1. Ag2PbSnSe4 (No. 82), +3.38% shear, axes [110] and [001]: PBE (remark: doubtful) hole mass (harmonic mean over directions) 0.743 m_e
2. In2Al5PAs6 (No. 8): PBE formation energy -0.42 eV/atom
3. SiSn (No. 156), +2% (11-20) biaxial strain: PBEsol lattice constant a 4.254 Å, lattice constant c 10.70 Å, density 4.438 g/cm³, mean distance to the nearest neighbour 2.537 Å, shortest distance from Si to its first shell of neighbours 2.375 Å, longest distance from Si to its first shell of neighbours 2.622 Å
4. InGaScAlS6 (No. 146): WC hole mass (harmonic mean over directions) 1.074 m_e
5. FeNi3B4 (No. 6): PBEsol volume 7.8 Å³/atom
6. ZrSiC2 (No. 187): LDA volume 12.9 Å³/atom
7. Fe3CoB4 (No. 44), [100] axis strained uniaxially by -0.5%: MACE-MPA-0 (machine-learned potential) energy relative to the unstrained cell 0.149 meV/atom, uniaxial stress, positive in tension -1.224 GPa
8. ilmenite CdSnO3, [0001] axis strained uniaxially by +3%: LDA mean electron effective mass 0.18 m_e
9. Ta2NbC3 (No. 71), with the lattice vectors of Ta2VC3: RPBE density of states within about 0.2 eV of the Fermi level 0.290 states/eV per atom
10. WMo3S5Se3 (No. 6), +4.5% shear, axes [010] and [001]: PBE+D3(BJ) lowest optical phonon at the zone centre (negative if imaginary) 25.89 cm⁻¹
11. CoNi2Fe3 (No. 156): PBE (remark: doubtful: it includes the strain energy of another functional's geometry) formation energy 0.00 eV/atom
12. SrAl2ZrO6 (No. 123), under an applied pressure of 2 GPa: r²SCAN+D3(BJ) volume 9.8 Å³/atom
13. TiSSe, freestanding sheet, in-plane uniaxial ε = +1.2%, ⊥ shortest lattice translation: LDA+SOC work function 5.73 eV
14. GeSi2C2Sn (No. 44): PBE density of states within about 0.2 eV of the Fermi level 0.278 states/eV per atom
15. BiAlO3 (No. 167): MACE-MPA-0 (machine-learned potential) formation energy -2.20 eV/atom
16. Ga3Al4P2As5 (Cm), -3% biaxial strain in the (010) plane: r²SCAN+rVV10 calculated band gap 1.16 eV